Simulation summary

Calculations on a C atom (bonded to 3 H and Al; one of 2 alike) of intact adsorbed AlMe2Cl on (111)-oriented TiN with one NH on every N site of the next growth layer (coverage 1.08 per nm²) with RPBE ΔSCF on r²SCAN+rVV10 geometries (remark: not checked against measurements; an idealized termination; a bond of the surface opens; the hole is probably overscreened in this small cell) yield a C 1s CLS (reference: C bonded to 3 H and Al in AlMe2Cl gas, WF of the adsorbate-free surface added) of -3.91 eV. Calculations on one Sb adatom on pristine θ-TaN(0001) with Ta termination (unreacted with the surface) with r²SCAN+rVV10 (remark: this method missed its lab check; the program warned about an electronic state; the slab's magnetism may be an artefact) yield a single-atom adsorption strength relative to the gas-phase atom (higher = more strongly bound) of 5.10 eV. With HSE06//r²SCAN+rVV10, we obtain for 3/4-ML F-covered AlN(0001) (ML = one F per top Al) after uptake of 6.0 HF per nm² (1.00 nm² cell) (remark: a rebuilt layer, which a real surface needn't reach; the polar slab has an unscreened field) an E_VBM − E_vac for the upper half of the slab of -7.85 eV. With r²SCAN on HSE06 geometries, we obtain for aluminum substituting for zirconium paired with yttrium substituting for hafnium in ordered Hf0.5Zr0.5O2 (space group Pc) (polar orthorhombic phase, Hf and Zr in alternate (001) planes, charge -1, spin 1/2, about C1 symmetry, nucleus: O with 1 Al at 1.92 Å, 1 Zr at 2.40 Å and 1 Y at 2.43 Å, with the most spin) (remark: this charge is never the stable one; in a test radical the isotropic part was over 25% off the all-electron value) a ¹⁷O isotropic hyperfine coupling constant of -93.5 MHz and an anisotropic part b of the ¹⁷O hyperfine interaction (A∥ = a_iso + 2b) of -114 MHz. Calculations on perovskite CaTiO3 with 1 Bi for Ca and 1 Li for Ca in 8 formula units (lowest arrangement found, stress-free, space group Pm) with DD-PBE0 on r²SCAN+rVV10 geometries (remark: not checked against measurements) yield a calculated band gap of 3.48 eV. With r²SCAN on HSE06 geometries, we obtain for Si on Hf's site next to Zr on Hf's site in HfO2 (space group Pca21) (charge +1, spin 1/2, about C1 symmetry, nucleus: Hf with 7 O at 2.10 to 2.24 Å, 3.62 Å from the atom with the most spin) (remark: the electron may be partly the host's own) an atomic spin population (Voronoi partitioning) of -0.002 electrons. With HSE06 on r²SCAN geometries, we obtain for an O atom (bonded to 1 In and 2 Ga at 1.80 to 2.16 Å) in amorphous In-Ga-O with In:Ga = 2:1 (defect-free, quenched sample 5) (remark: such values missed their lab check; a learned potential made the glass) an oxygen-17 quadrupolar coupling C_Q of 5.51 MHz. Calculations on SiH3SiHSiH3 adsorbed on Si-terminated NbSi2(10-12) precovered with 7.8 CH3 per nm² (1.53 nm² cell) with r²SCAN+rVV10//rev-vdW-DF2 (remark: the same calculation in rev-vdW-DF2 missed its lab check on clean surfaces; the surface itself rearranges; the layer rearranges into a higher form than its reference, and a lower one may exist; an adsorbed state may be short-lived; may include a further rebuilding of the surface) yield a formation energy referenced to gas-phase SiH4 and H2 of 0.81 eV and a change in E_ads with respect to the pristine surface (positive = less strongly bound) of 2.52 eV. With r²SCAN+rVV10//rev-vdW-DF2, we obtain for the dissociation step Al(CH3)2Cl(a) → Al(CH3)Cl(a) + CH3(a) on the Al-terminated Al3Ta(110) slab with extra Al preadsorbed at an areal density of 17.2 nm⁻² (1.4 nm² cell) (remark: the same calculation in rev-vdW-DF2 missed its lab check on clean surfaces' barriers; the clean surface was searched harder than the layer; the clean surface's value is doubtful) a ΔETS relative to the clean surface (gas-phase reference for both) of 0.60 eV. With r2SCAN meta-GGA, we obtain for cleavage along the (111) plane of ZnTe (space group F-43m) (cut between atomic planes 2.65 Å apart, with Zn outermost on one side and Te on the other) a bonds cut per unit area of the cleavage plane of 6.2 per nm² and a constrained (uniaxial-strain) modulus M normal to the plane of 95 GPa. With transition-state theory on r²SCAN+rVV10, we obtain for a lone Ni adatom on the H-terminated 4H-SiC(0001) surface, one H per top-layer Si (remark: this method missed its lab check on barriers) an adatom hop rate per path along the easy diffusion direction at 25 °C of 2500 s⁻¹, an adatom hop rate per path along the easy diffusion direction at 100 °C of 190000 s⁻¹, an adatom hop rate per path along the easy diffusion direction at 250 °C of 2.6e+07 s⁻¹ and an adatom hop rate per path along the easy diffusion direction at 400 °C of 4e+08 s⁻¹. With HSE06 on r²SCAN+rVV10 geometries, we obtain for rs-Zn0.67Mg0.33O with 8.33% Ga and 4.17% charge-compensating vacancies on the cation sites (stress-free, one quasi-random Zn26Mg16Ga4O48 cell) (remark: this method missed its lab check) a calculated band gap (counting any defect levels) of 3.56 eV.